r2SCAN+D4 gives AlGa<sub>2</sub>PAs<sub>2</sub> in I-4m2, #119 a ΔH<sub>f</sub> of -0.52 eV atom⁻¹.

GGA-PBEsol predicts that Be3ZnSe3Te in Pm has a ΔH<sub>f</sub> of -0.59 eV atom⁻¹.

r²SCAN gives NbCr7 in I4/mmm (remark: doubtful: a missing or small moment may come from starting with too little spin, or none) a ΔH<sub>f</sub> of 0.31 eV atom⁻¹.

GGA-PBEsol gives CsKSeF6 in P312 a ΔH<sub>f</sub> of -2.28 eV atom⁻¹.

r²SCAN predicts that MgZn<sub>2</sub>CdTe<sub>4</sub> in Pm, #6 has a ΔH<sub>f</sub> of -0.67 eV atom⁻¹.

r²SCAN predicts that Ca<sub>2</sub>ZnTe<sub>3</sub> in P6<sub>3</sub>22, #182 has a ΔH<sub>f</sub> of -1.24 eV atom⁻¹.

r²SCAN gives Mg4N2ClI in R-3m a ΔH<sub>f</sub> of -1.11 eV atom⁻¹.

TM predicts that SnTeH2 in R-3m (remark: doubtful: it includes the strain energy of another functional's geometry) has a ΔH<sub>f</sub> of 0.33 eV atom⁻¹.

rVV10 gives HfPbS<sub>3</sub>Te in P3m1, #156 a ΔH<sub>f</sub> of -0.85 eV atom⁻¹.

rSCAN predicts that AsP3Te6 in Pm (remark: doubtful: it includes the strain energy of another functional's geometry) has a ΔH<sub>f</sub> of 0.15 eV atom⁻¹.

r²SCAN predicts that SrTeO<sub>4</sub> in P2/c, #13 has a ΔH<sub>f</sub> of -1.96 eV atom⁻¹.

HSE predicts that InNbO<sub>4</sub> in F-43m, #216 has a ΔH<sub>f</sub> of -2.24 eV atom⁻¹.